DFT results

r2SCAN gives tetragonal Pd$_2$AuBi$_2$ (space group P4/mbm) an electrons per atom (filled shells, Bi 6p) of 3.1 and a band centre from the Fermi level (filled shells, Bi 6p) of -3.59 eV. r2SCAN gives tetragonal NiPtZnAl (space group P4mm) an electrons per atom (filled shells, Al 3p) of 2.5 and a band centre from the Fermi level (filled shells, Al 3p) of -4.90 eV. r2SCAN predicts that rhombohedral CoNi$_2$Sn$_4$ (space group R$\bar{3}$m) has an electrons per atom (filled shells, Co 3d) of 7.9, a band centre from the Fermi level (filled shells, Co 3d) of -2.04 eV, an electrons per atom (filled shells, Ni 3d) of 8.9, a band centre from the Fermi level (filled shells, Ni 3d) of -2.22 eV, an electrons per atom (filled shells, Sn 5s) of 1.5 and a band centre from the Fermi level (filled shells, Sn 5s) of -7.55 eV. r2SCAN+U gives tetragonal Cs$_{11}$LiMn$_4$O$_{16}$ (space group I$\bar{4}$2m) an electrons per atom (filled shells, Cs 5p) of 5.9, a band centre from the valence band top (filled shells, Cs 5p) of -8.07 eV, an electrons per atom (filled shells, Mn 3d) of 4.8, a band centre from the valence band top (filled shells, Mn 3d) of -4.13 eV, an electrons per atom (filled shells, O 2p) of 5.0 and a band centre from the valence band top (filled shells, O 2p) of -2.63 eV. r2SCAN predicts that orthorhombic Y$_{14}$ScMg (space group Amm2) has an electrons per atom (filled shells, Y 4d) of 2.1, a band centre from the Fermi level (filled shells, Y 4d) of -0.95 eV, an electrons per atom (filled shells, Sc 3d) of 1.6 and a band centre from the Fermi level (filled shells, Sc 3d) of -0.87 eV. r2SCAN gives Ca3Pd2Si4 (space group C2/m) an electrons per atom (filled shells, Pd 4d) of 9.4, a band centre from the Fermi level (filled shells, Pd 4d) of -3.69 eV, an electrons per atom (filled shells, Si 3p) of 3.3 and a band centre from the Fermi level (filled shells, Si 3p) of -2.81 eV. r2SCAN gives orthorhombic Er$_2$Ni$_2$Al (space group Immm) an electrons per atom (filled shells, Er 5d) of 2.2, a band centre from the Fermi level (filled shells, Er 5d) of -2.34 eV, an electrons per atom (filled shells, Ni 3d) of 8.9, a band centre from the Fermi level (filled shells, Ni 3d) of -2.08 eV, an electrons per atom (filled shells, Al 3p) of 2.5 and a band centre from the Fermi level (filled shells, Al 3p) of -2.63 eV. r2SCAN+U gives triclinic Mn$_5$Cr(PO$_4$)$_6$ (space group P1) an electrons per atom (filled shells, O 2p) of 5.1 and a band centre from the valence band top (filled shells, O 2p) of -3.87 eV. r2SCAN predicts that SrMg2Cu (space group Cmcm) has an electrons per atom (filled shells, Cu 3d) of 9.9 and a band centre from the Fermi level (filled shells, Cu 3d) of -2.98 eV. r2SCAN+rVV10 predicts that rhombohedral CsKPb$_2$Cl$_6$ (space group R3) has an electrons per atom (filled shells, Pb 6p) of 1.3, an electrons per atom (filled shells, Cl 3p) of 5.6 and a band centre from the valence band top (filled shells, Cl 3p) of -2.37 eV. r2SCAN gives Ca4HgSn2 (space group R-3m) an electrons per atom (filled shells, Hg 5d) of 10, a band centre from the Fermi level (filled shells, Hg 5d) of -7.95 eV, an electrons per atom (filled shells, Sn 5s) of 1.7, a band centre from the Fermi level (filled shells, Sn 5s) of -7.16 eV, an electrons per atom (filled shells, Sn 5p) of 4.4 and a band centre from the Fermi level (filled shells, Sn 5p) of -1.63 eV. r2SCAN gives NaPdPb (space group Fmmm) an electrons per atom (filled shells, Pd 4d) of 9.4, a band centre from the Fermi level (filled shells, Pd 4d) of -2.83 eV, an electrons per atom (filled shells, Pb 6s) of 1.7, a band centre from the Fermi level (filled shells, Pb 6s) of -8.65 eV, an electrons per atom (filled shells, Pb 6p) of 2.7 and a band centre from the Fermi level (filled shells, Pb 6p) of -2.61 eV. r2SCAN+U predicts that triclinic Li$_2$Mn$_2$Si$_4$O$_{11}$ (space group P$\bar{1}$) has an electrons per atom (filled shells, Mn 3d) of 5.2, a band centre from the valence band top (filled shells, Mn 3d) of -2.26 eV, an electrons per atom (filled shells, Si 3p) of 0.9, a band centre from the valence band top (filled shells, Si 3p) of -6.20 eV, an electrons per atom (filled shells, O 2p) of 5.2 and a band centre from the valence band top (filled shells, O 2p) of -4.41 eV. r2SCAN gives monoclinic Sr$_3$Ga$_2$N$_4$ (space group C2/c) an electrons per atom (filled shells, Ga 4s) of 0.8, a band centre from the valence band top (filled shells, Ga 4s) of -7.01 eV, an electrons per atom (filled shells, Ga 4p) of 1.1, a band centre from the valence band top (filled shells, Ga 4p) of -2.97 eV, an electrons per atom (filled shells, N 2p) of 4.5 and a band centre from the valence band top (filled shells, N 2p) of -1.69 eV. r2SCAN gives tetragonal BaYCu$_2$O$_5$ (space group P4/mmm) an electrons per atom (filled shells, O 2p) of 5.1 and a band centre from the Fermi level (filled shells, O 2p) of -3.02 eV. r2SCAN+rVV10 gives rhombohedral InSbSe$_2$ (space group R$\bar{3}$m) an electrons per atom (filled shells, Se 4p) of 4.4 and a band centre from the Fermi level (filled shells, Se 4p) of -3.80 eV. r2SCAN gives tetragonal Rh$_4$IrZn$_5$ (space group P4/mmm) an electrons per atom (filled shells, Rh 4d) of 8.7, a band centre from the Fermi level (filled shells, Rh 4d) of -1.91 eV, an electrons per atom (filled shells, Ir 5d) of 8.4, a band centre from the Fermi level (filled shells, Ir 5d) of -2.24 eV, an electrons per atom (filled shells, Zn 3d) of 10 and a band centre from the Fermi level (filled shells, Zn 3d) of -6.70 eV. r2SCAN gives hexagonal Mg$_3$Ru$_2$ZnSn$_3$ (space group P$\bar{6}$2m) an electrons per atom (filled shells, Ru 4d) of 7.8, a band centre from the Fermi level (filled shells, Ru 4d) of -1.97 eV, an electrons per atom (filled shells, Zn 3d) of 10, a band centre from the Fermi level (filled shells, Zn 3d) of -7.94 eV, an electrons per atom (filled shells, Sn 5s) of 1.5 and a band centre from the Fermi level (filled shells, Sn 5s) of -8.01 eV. r2SCAN predicts that orthorhombic K$_2$CdSn (space group Cmcm) has an electrons per atom (filled shells, Sn 5p) of 3.9 and a band centre from the valence band top (filled shells, Sn 5p) of -1.15 eV. r2SCAN+U predicts that monoclinic SrCu(TeO$_3$)$_2$ (space group C2/c) has an electrons per atom (filled shells, Cu 3d) of 9.2, a band centre from the valence band top (filled shells, Cu 3d) of -3.58 eV, an electrons per atom (filled shells, Te 5s) of 1.3, a band centre from the valence band top (filled shells, Te 5s) of -8.08 eV, an electrons per atom (filled shells, Te 5p) of 2.0 and a band centre from the valence band top (filled shells, Te 5p) of -4.03 eV. r2SCAN gives monoclinic CsRbTcO$_4$ (space group P2$_1$/m) an electrons per atom (filled shells, Cs 5p) of 5.9, a band centre from the valence band top (filled shells, Cs 5p) of -9.19 eV, an electrons per atom (filled shells, Rb 4p) of 6.0, a band centre from the valence band top (filled shells, Rb 4p) of -11.80 eV, an electrons per atom (filled shells, Tc 4d) of 4.5 and a band centre from the valence band top (filled shells, Tc 4d) of -6.52 eV. r2SCAN gives orthorhombic PbHoCuSe$_3$ (space group Pnma) an electrons per atom (filled shells, Pb 6s) of 2.0, a band centre from the valence band top (filled shells, Pb 6s) of -7.82 eV, an electrons per atom (filled shells, Pb 6p) of 1.5, an electrons per atom (filled shells, Ho 5d) of 1.9, an electrons per atom (filled shells, Cu 3d) of 9.7 and a band centre from the valence band top (filled shells, Cu 3d) of -1.92 eV. r2SCAN gives trigonal Ag$_2$NiTi$_2$Se$_6$ (space group P$\bar{3}$1m) an electrons per atom (filled shells, Ag 4d) of 9.8, a band centre from the valence band top (filled shells, Ag 4d) of -3.99 eV, an electrons per atom (filled shells, Ni 3d) of 8.5, a band centre from the valence band top (filled shells, Ni 3d) of -2.58 eV, an electrons per atom (filled shells, Ti 3d) of 2.6 and a band centre from the valence band top (filled shells, Ti 3d) of -2.99 eV. r2SCAN gives tetragonal Pb$_2$OF$_2$ (space group P4$_2$/nmc) an electrons per atom (filled shells, F 2p) of 5.6 and a band centre from the valence band top (filled shells, F 2p) of -3.15 eV.